Calculated properties

With hybrid DFT (HSE06), we obtain for oxygen interstitial near the heterointerface of an amorphous SiO2 film on amorphous InGaZnO4 (3.7 Å inside a-InGaZnO4 from interface 1, coordinated by 1 O (q = +2) or by 2 Ga and 1 In (q = -2)) (remark: one site in one model; its depth differs with its charge) a net spin magnetic moment in charge state +1 of 1 Bohr magnetons, a nearest-neighbour distance of the O atom (O–O), q = +1 of 1.306 Å, an IAO charge on the oxygen atom (q = +1) of -0.22 e and a Hirshfeld spin population of the most spin-polarized atom, O, charge state +1 of 0.59 Bohr magnetons.
Calculations on the reaction AlH3(N(CH3)3)* → AlH3* + N(CH3)3* on Al-terminated θ-CuAl2(001) precovered with 1.1 hfac per nm² (1.83 nm² cell, hfac: hexafluoroacetylacetonate) with rev-vdW-DF2 (remark: the saddle has no imaginary mode on a rigid slab) yield an Al-N bond length in the transition state (breaking bond) of 3.44 Å, a Bader charge on the adsorbate in the transition state (net) of -0.73 e and a ZPE(TS) − ZPE(reactant state) of -0.11 eV.
Calculations on Ca diffusion by exchange with a vacancy in Rh in Fm-3m, no. 225 (occupying the Rh lattice site, associated with a missing Rh atom) with DFT (r2SCAN) (remark: this method missed its lab check on differences between solutes) yield an activation energy of diffusion with equilibrium vacancies of 3.17 eV and an activation energy for diffusion with a frozen-in vacancy concentration of 1.33 eV.
With rev-vdW-DF2, we obtain for atomic H adsorbed on Ir(211) precovered with 2.2 (EtCp) per nm² (1.82 nm² cell) (remark: this method missed its lab check on clean surfaces) a formation energy w.r.t. H2 gas of -0.63 eV.
Calculations on the breaking of the Si-N bond by F⁻(aq) in silicon nitride modeled as the cluster Si(NH2)2(OH)-NHSiH3 (extra explicit waters: 4, etchant: 1 M, mechanism: associative) with LC-ωPBE-D3(BJ)/SMD//B3LYP-D4 (remark: this method missed its lab check; ωB97M-V's Si-N barriers are far below those from measured etch rates) yield a maximum Gibbs energy rise from the reactants or any minimum to a later transition state at 25 °C of 64.2 kJ mol⁻¹ and a log10 of the per-bond transition state theory rate in s⁻¹ at 25 °C in 1 M etchant of 1.5.
With ωB97M-V/SMD//B3LYP-D4 with no outer waters, we obtain for the aqueous [Co(C3H3O4)(H2O)5]²⁺ ion (octahedral, singlet, ligand bound by 1 carboxyl O, protonated at carboxyl O; ligand, in any protonation state: malonate) a Wiberg bond index between Co and the carboxyl O of the ligand of 0.45, a minimum Co–water Wiberg bond order of 0.30 and a maximum Co–OH₂ Wiberg bond index of 0.40.
Calculations on HCHO* dissociation to CH2* + O* on N(CH3)2/Mo(110) with 4.5 N(CH3)2 species/nm² (1.12 nm² surface supercell) with harmonic transition-state theory on rev-vdW-DF2 (remark: this method missed its lab check on clean surfaces' barriers; the layer rearranges into a higher form than its reference, and a lower one may exist; any barrier to entering the layer is left out) yield a log₁₀ of the reaction probability per gas-surface collision at 300 °C, without blocking by the layer of 0.0.
With LAK on r2SCAN geometries, we obtain for an O atom (bonded to 1 In and 3 Zn; 3.35 Å from the defect) at interstitial H (charge -1; as H on metal; nearest metals Zn at 1.7 Å, Zn at 1.8 Å, Zn at 1.9 Å, Zn at 2.4 Å and Ga at 3.1 Å) in amorphous multicomponent oxide with In, Ga and Zn cations in a mole ratio of 1:3:6 (remark: such values missed their lab check; a learned potential made the glass; usually not the lowest form at this charge; includes a lasting rearrangement of the glass) a ¹⁷O QCC (C_Q) of -2.32 MHz.
With hybrid DFT (HSE06), we obtain for a Si•(O₂Si) dangling bond near the Si(110)/SiO2 boundary (1.4 Å into the amorphous SiO2 from interface 1, total charge 0, reaction: Si• + NH3 → Si-NH2 + H) (remark: one path at one site in one model; the bonds that change differ from those named; the released atom ends up bonded, not free; only one step of a longer route, starting from an intermediate; not checked against measurements) a reverse energy barrier of 0.50 eV.
Calculations on a free-standing 2.31 nm thick (111) film of TiAl in P4/mmm (indices of the four-atom cell, 10 atomic layers) with DFT (r2SCAN) (remark: a lower magnetic state may have been missed; magnetic here, unlike the bulk, perhaps spuriously; functionals differ widely on its moments) yield a largest atomic moment, m_max of 1.11 Bohr magnetons, a minimum local magnetic moment (negative if antiparallel to the largest) of -0.28 Bohr magnetons and a net total of the atom-resolved magnetic moments (20-atom cell) of 2.34 Bohr magnetons.
Calculations on the step MoF6* + SiCl3* → MoF5* + SiCl3F* on the Mo/Si-terminated (110) facet of tetragonal MoSi2 with rev-vdW-DF2 (remark: this method missed its lab check; DFT didn't follow the whole path) yield a transition-state energy relative to the separately adsorbed reactants of 0.58 eV.
Calculations on the system of one Cl atom and an unsupported 1H-MoS2 monolayer with one vacant S site in its upper face (resting site of an atom coming from above) with r2SCAN+rVV10 yield a guest harmonic frequency ω (highest mode, sheet held rigid) of 267 1/cm, a 2nd highest harmonic vibrational frequency of the guest (sheet fixed) of 257 1/cm and a 3rd highest guest harmonic frequency in the rigid-membrane approximation of 178 1/cm.
Calculations on the gas-phase dissociative ionization e⁻ + ScH(NMe2)2 → Sc(NMe2)2⁺ + H + 2 e⁻ with PBE0-D3(BJ)//ωB97X-D3(BJ) (remark: not checked against measurements) yield a thermodynamic threshold energy at 0 K of 8.34 eV.
With DFT (r2SCAN), we obtain for Mg diffusion along the coincidence interface of Cu(111) with β-Si3N4(0001) (lattices matched 9:1 by surface cells, in-plane rotation 0°, Si3N4 lattice strained to fit by -0.3% and -0.3%) (remark: this method missed its lab check; an idealized interface) an E(substitutional Mg) − E(most stable Mg state there) of 0.00 eV and an excess energy of the Mg_Cu–V_Cu defect complex over the most favorable Mg state there of 0.21 eV.
With r2SCAN+rVV10, we obtain for SiH2(NHtBu)2 adsorbed on GaN(0001), with NH2 on three in four of the top Ga atoms and NH3 on the rest (intact molecule, surface coverage 0.95 nm^-2) (remark: the slab has an unscreened polarization field) a shortest H-bond length, N-H···N, measured from the adsorbate's H to the acceptor N of 2.28 Å.
With CCSD(T)//ωB97X-D3(BJ), we obtain for the gas-phase dissociation Si(SiMe3)F3 → Si(SiMe3)F2 + F (remark: not checked against measurements) a 0 K bond dissociation energy of 6.91 eV.